Computed values

trigonal IrRuKO6 (P312, no. 149) was studied in r2SCAN, where its Ru quadrupolar coupling magnitude equals 75.7 MHz, its maximum ruthenium nuclear quadrupole resonance (NQR) frequency equals 22.7 MHz, its electric field gradient Vzz at O equals 4.74 ×10²¹ V/m², its asymmetry parameter η of the O EFG tensor equals 0.69, its O quadrupolar coupling magnitude equals 2.93 MHz and its maximum oxygen nuclear quadrupole resonance (NQR) frequency equals 0.817 MHz.

orthorhombic TaTiB2 (Amm2, no. 38) was studied in r2SCAN, where its Ta quadrupolar coupling magnitude equals 678 MHz and its maximum tantalum nuclear quadrupole resonance (NQR) frequency equals 131 MHz.